{"compound": "Ag9 Sr1 Zn3", "space_group": "P-1", "system": "neutral Ag vacancy (14-fold site), 26-atom cell, from the pure elements", "method": "DFT-HSE06", "remark": "doubtful: it includes the strain energy of another functional's geometry", "formation enthalpy [eV]": 0.65}
{"compound": "Ca2TiPt3Si4", "space_group": "P-4m2", "system": "neutral Pt vacancy (4-fold site), 30-atom cell, from the pure elements", "method": "SevenNet-0 (machine-learned potential)", "formation enthalpy [eV]": 3.32}
{"compound": "In2 Ni1 Rh4 Zn1", "space_group": "P4/mmm", "system": "neutral In-on-Zn antisite defect, 32-atom cell, from the pure elements", "method": "DFT-r2SCAN", "formation enthalpy [eV]": -0.02}
{"compound": "Al2 Au1 Ca1 Pt1", "space_group": "P4/nmm", "system": "neutral Al interstitial, 30-atom cell, from the pure elements", "method": "DFT-HSE06", "remark": "doubtful: it includes the strain energy of another functional's geometry", "formation enthalpy [eV]": 1.04}
{"compound": "Ca4 Cu1", "space_group": "P-1", "system": "neutral Ca vacancy (7-fold site), 30-atom cell, Cu-rich", "method": "DFT-HSE06", "remark": "doubtful: it includes the strain energy of another functional's geometry", "formation enthalpy [eV]": 1.15}
{"compound": "Ba3RuFe2O9", "space_group": "P-3m1", "system": "neutral O vacancy (next to 1 Fe and 1 Ru), 30-atom cell, from the pure elements", "method": "DFT-HSE06", "remark": "doubtful: it includes the strain energy of another functional's geometry", "formation enthalpy [eV]": 0.89}
{"compound": "Al2 Co8 Mo1 Nb1", "space_group": "P3m1", "system": "neutral Mo-on-Al antisite defect (next to 3 Al, 12 Co and 1 Mo), 36-atom cell, from the pure elements", "method": "DFT-r2SCAN", "formation enthalpy [eV]": 0.55}
{"compound": "Ti2PdN", "space_group": "P63/mmc", "system": "neutral N vacancy, 32-atom cell, from the pure elements", "method": "DFT-HSE06", "remark": "doubtful: it includes the strain energy of another functional's geometry", "formation enthalpy [eV]": 4.17}
{"compound": "Ni1 Pt2 Si3 Ti3", "space_group": "Imm2", "system": "neutral Pt vacancy, 36-atom cell, from the pure elements", "method": "DFT-r2SCAN", "formation enthalpy [eV]": 3.47}
{"compound": "TiIrSi", "space_group": "Pnma", "system": "neutral Ti vacancy, 24-atom cell, from the pure elements", "method": "PET-MAD-S 1.6 (machine-learned potential)", "formation enthalpy [eV]": 3.42}
{"compound": "Al1 Cu1 Mg3 Pd1 Y3", "space_group": "P3", "system": "neutral Mg interstitial, 27-atom cell, from the pure elements", "method": "PET-OMat-S (machine-learned potential)", "formation enthalpy [eV]": 1.43}
{"compound": "Mn3 Ta1 V2", "space_group": "P4/mmm", "system": "neutral Ta-on-vanadium antisite defect, 24-atom cell, from the pure elements", "method": "AM05", "remark": "doubtful: it includes the strain energy of another functional's geometry", "formation enthalpy [eV]": 0.09}
{"compound": "B4 Mo1 Ti1", "space_group": "P6/mmm", "system": "neutral Mo vacancy, 24-atom cell, from the pure elements", "method": "PET-OMAD-S (machine-learned potential)", "formation enthalpy [eV]": 1.39}
{"compound": "Pb2 Se1 Sn1 Te2", "space_group": "P3m1", "system": "neutral Te interstitial, 24-atom cell, from the pure elements", "method": "DFT (LDA)", "remark": "doubtful: it includes the strain energy of another functional's geometry", "formation enthalpy [eV]": 2.04}
{"compound": "Cr1 Pt1", "space_group": "P4/mmm", "system": "neutral Pt-on-Cr antisite defect, 32-atom cell, Cr-rich", "method": "DFT-r2SCAN", "remark": "not the ground state; doubtful: it includes the strain energy of another functional's geometry", "formation enthalpy [eV]": -0.68}
{"compound": "Ge1 Pd1 Zr1", "space_group": "P2_1/m", "system": "neutral Zr vacancy (next to 5 Ge, 6 Pd and 4 Zr), 36-atom cell, from the pure elements", "method": "r2SCAN+SOC", "remark": "doubtful: it includes the strain energy of another functional's geometry", "formation enthalpy [eV]": 3.31}